Calculated properties

r2SCAN predicts that Zr2MoTiSi4 (Pm, no. 6) has an average distance from the Mo site to its 7 nearest neighbors of 2.661 Å.